Simulation summary

## spinel zirconium(IV) nitride
PET-OMat-S (machine-learned potential) results
energy relative to the I-43d structure: -26.10 meV/atom